DFT results

## monoclinic ZrO2 in P21/c, No. 14, Sr_Zr, charge -1, spin 1/2, about C1 symmetry, nucleus: Zr with 7 O at 2.03 to 2.32 Å, 3.92 Å from the atom with the most spin
HSE06 hybrid DFT results
remark: this charge is never the stable one; the isotropic part is numerically unsure by about 3 MHz; the isotropic part lacks core polarization
isotropic ⁹¹Zr hyperfine coupling a: -7.97 MHz